When an O atom (bonded to 2 In and 2 Ga; 3.39 Å from the defect) at interstitial H (charge +1; as a hydroxyl; nearest metals Zn at 2.5 Å, Ga at 2.5 Å, In at 2.6 Å, Zn at 2.6 Å and In at 2.9 Å) in non-crystalline InGaZnO4 is calculated with r2SCAN meta-GGA (remark: such values missed their lab check; a learned potential made the glass; includes a lasting rearrangement of the glass), the nuclear quadrupole coupling constant C_Q of ¹⁷O is 1.49 MHz and the asymmetry parameter η of the electric field gradient tensor is 0.10. We ran HSE06 on r2SCAN geometries on an O atom (bonded to 3 In and 1 Zn; 2.96 Å from the defect) (the higher in coupling of 2 such) at an O vacancy holding one H (charge -1; as H on metal; the missing O was bonded to 1 Ga and 2 Zn; nearest metals In at 1.6 Å, In at 1.8 Å, Zn at 1.9 Å, Zn at 3.5 Å and In at 3.6 Å) in amorphous In-Ga-Zn oxide (In:Ga:Zn = 5:1:3) (remark: such values missed their lab check; a learned potential made the glass; it may ionize in a larger cell; metals trap two of the electrons, and in HSE06 such forms are almost never as stable as charge +1) and found that its nuclear quadrupole coupling constant C_Q of ¹⁷O is 2.94 MHz. When an O atom (bonded to 2 In and 2 Ga; to 1 In and 2 Ga without the defect; 3.23 Å from the defect) at an O vacancy holding one H (charge -1; as H on metal; the missing O was bonded to 2 In and 1 Zn; nearest metals In at 1.7 Å, In at 2.1 Å, Zn at 2.1 Å, In at 3.4 Å and In at 3.5 Å) in amorphous multicomponent oxide with In, Ga and Zn cations in a mole ratio of 4:2:3 is calculated with LAK on r2SCAN geometries (remark: such values missed their lab check; a learned potential made the glass; metals trap two of the electrons, and in HSE06 such forms are almost never as stable as charge +1; the sign means little, as η is near 1), the nuclear quadrupole coupling constant C_Q of ¹⁷O is -2.82 MHz. We ran r2SCAN with semicore states on an O atom (bonded to 1 Ga and 3 Zn at 1.85 to 2.05 Å) in amorphous ternary oxide containing gallium and zinc in a mole ratio of 1 to 5 (defect-free, quenched sample 2) (remark: such values missed their lab check; a learned potential made the glass) and found that its nuclear quadrupole coupling constant C_Q of ¹⁷O is -2.36 MHz. We ran HSE06 on r2SCAN geometries on an O atom (bonded to 2 Ga and 1 Zn; 3.98 Å from the defect) at interstitial H (charge -1; as a hydroxyl; nearest metals Zn at 2.3 Å, Ga at 2.4 Å, Ga at 2.4 Å, In at 2.8 Å and In at 3.2 Å) in amorphous In-Ga-Zn oxide (In:Ga:Zn = 1:3:2) (remark: such values missed their lab check; a learned potential made the glass; metals trap two of the electrons, and in HSE06 such forms are almost never as stable as charge +1; includes a lasting rearrangement of the glass) and found that its nuclear quadrupole coupling constant C_Q of ¹⁷O is 5.67 MHz. We ran LAK on r2SCAN geometries on an O atom (bonded to 3 In; 3.96 Å from the defect) at an O vacancy holding one H (charge -1; as H on metal; the missing O was bonded to 2 In and 2 Ga; nearest metals Ga at 1.8 Å, Ga at 2.2 Å, In at 2.3 Å, In at 2.3 Å and Ga at 3.4 Å) in amorphous multicomponent oxide with In, Ga and Zn cations in a mole ratio of 4:1:1 (remark: such values missed their lab check; a learned potential made the glass; the structure isn't a minimum in HSE06; it may ionize in a larger cell; metals trap two of the electrons, and in HSE06 such forms are almost never as stable as charge +1) and found that its nuclear quadrupole coupling constant C_Q of ¹⁷O is 5.17 MHz. We ran r2SCAN meta-GGA on an O atom (bonded to 1 In and 2 Zn; 2.70 Å from the defect) at interstitial H (charge -1; as H on metal; nearest metals Zn at 1.6 Å, Zn at 1.8 Å, In at 2.6 Å, In at 2.8 Å and Zn at 3.2 Å) in amorphous In-Zn oxide (In:Zn = 1:1) (remark: such values missed their lab check; a learned potential made the glass; usually not the lowest form at this charge; includes a lasting rearrangement of the glass) and found that its nuclear quadrupole coupling constant C_Q of ¹⁷O is 3.89 MHz and its asymmetry parameter η of the electric field gradient tensor is 0.16. We ran r2SCAN meta-GGA on an O atom (of a hydroxyl; neighbours Ga at 1.98 Å (which has 3 O), In at 2.28 Å (5 O), In at 2.30 Å (6 O); H at 1.009 Å; 1.01 Å from the defect) at interstitial H (charge -1; as a hydroxyl; nearest metals Ga at 2.4 Å, In at 2.7 Å, In at 2.8 Å, In at 2.8 Å and In at 3.2 Å) in amorphous In-Ga oxide (In:Ga = 2:1) (remark: such values missed their lab check; a learned potential made the glass; it may ionize in a larger cell; metals trap two of the electrons, and in HSE06 such forms are almost never as stable as charge +1; the sign means little, as η is near 1) and found that its nuclear quadrupole coupling constant C_Q of ¹⁷O is 4.24 MHz and its asymmetry parameter η of the electric field gradient tensor is 0.80. We ran r2SCAN meta-GGA on an O atom (bonded to 3 Ga; 2.69 Å from the defect) at an O vacancy holding one H (charge -1; as H on metal; the missing O was bonded to 1 In and 2 Ga; nearest metals Ga at 1.4 Å, In at 1.9 Å, Ga at 2.1 Å, In at 3.4 Å and Ga at 3.5 Å) in amorphous multicomponent oxide with In, Ga and Zn cations in a mole ratio of 1:4:1 (remark: such values missed their lab check; a learned potential made the glass; metals trap two of the electrons, and in HSE06 such forms are almost never as stable as charge +1) and found that its nuclear quadrupole coupling constant C_Q of ¹⁷O is 5.30 MHz and its asymmetry parameter η of the electric field gradient tensor is 0.27. We ran r2SCAN meta-GGA on an O atom (bonded to 2 In, 1 Ga and 1 Zn; 3.13 Å from the defect) at an O vacancy holding one H (charge +1; as H on metal; the missing O was bonded to 2 In and 1 Zn; nearest metals In at 1.8 Å, Zn at 1.9 Å, In at 2.1 Å, In at 3.3 Å and Zn at 3.4 Å) in amorphous In-Ga-Zn oxide (In:Ga:Zn = 3:1:1) (remark: such values missed their lab check; a learned potential made the glass; includes a lasting rearrangement of the glass) and found that its nuclear quadrupole coupling constant C_Q of ¹⁷O is -2.40 MHz and its asymmetry parameter η of the electric field gradient tensor is 0.27. We ran r2SCAN meta-GGA on an O atom (bonded to 1 Ga and 2 Zn; to 1 Ga and 3 Zn without the defect; 3.19 Å from the defect) at an O vacancy holding two H (charge 0; as two H on metals; the missing O was bonded to 2 Ga and 1 Zn; nearest metals Ga at 1.8 Å, Zn at 2.0 Å, Zn at 2.5 Å, Zn at 2.6 Å and Zn at 3.5 Å) in amorphous ternary oxide containing gallium and zinc in a mole ratio of 1 to 2 (remark: such values missed their lab check; a learned potential made the glass; includes a lasting rearrangement of the glass) and found that its nuclear quadrupole coupling constant C_Q of ¹⁷O is 3.70 MHz and its asymmetry parameter η of the electric field gradient tensor is 0.87.